Computed values

An O atom (neighbours Ga at 1.84 Å (which has 4 O), Ga at 1.96 Å (5 O), In at 2.11 Å (5 O); 2.43 Å from the defect) at an O vacancy (charge +2; the missing O was bonded to 1 In, 1 Ga and 1 Zn; nearest metals In at 2.5 Å, Zn at 2.7 Å, Ga at 2.8 Å, Zn at 3.0 Å and In at 3.1 Å) in low-density amorphous InGaZnO4 (5.24 g/cm³) was studied in LAK ΔSCF on r²SCAN geometries (remark: not checked against measurements; a learned potential made the glass; without the cell's charged background, about 0.2 eV higher per unit of positive charge), where its core-level O 1s binding-energy shift (relative to its element's mean in the defect-free film) equals 0.89 eV.